First-principles data

PtGe3SSe3 (R3m, rhombohedral) | GGA-PBEsol | N(E) within ~0.2 eV of EF: 0.645 states/eV per atom
ReVS4 (P-6m2, hexagonal) | DFT-LDA | N(E) within ~0.2 eV of EF: 0.820 states/eV per atom
TaWN2 (Imm2, orthorhombic), biaxially strained by +1.5% in the (001) plane | DFT-LDA | N(E) within ~0.2 eV of EF: 0.364 states/eV per atom | average electron speed at the Fermi level: 5.265 10⁵ m/s
Ag3In (I4/mmm, tetragonal), external pressure of 6 GPa | GGA-PBEsol | N(E) within ~0.2 eV of EF: 0.280 states/eV per atom | average electron speed at the Fermi level: 12.84 10⁵ m/s